Pb2Zn2SSe2Te (space group Amm2) was studied in HSE06, where its theoretical band gap Eg equals 1.10 eV.